Formula & Case & Method & Remark & Result \\
\hline
pristine surface of amorphous InGaZnO$_4$ & N atom (in C2H6N; bonded to 2 C, and to Ga and In of the surface) of the adsorbed product of the step Hf(NMe2)3* → Hf(NMe2)2* + NMe2* (earlier: Hf(NMe2)4 dissociates at its bond to NMe2), coverage 0.86 per nm² & HSE06 ΔSCF on r2SCAN+rVV10 geometries & its lab check passed, but had no case like this; one small patch, and a learned potential made the glass; the product may have lower forms & binding energy E$_b$ of the nitrogen 1s level with respect to the vacuum level of the surface without adsorbates (calibrated to one measured line) 405.09 eV \\
a-In–Ga–Zn–O with cation ratio In:Ga:Zn = 1:4:1 & O atom (bonded to 3 Ga at 1.87 to 2.14 Å), defect-free, quenched sample 6 & LAK on r2SCAN geometries & such values missed their lab check; a learned potential made the glass & C_Q(¹⁷O) 6.04 MHz \\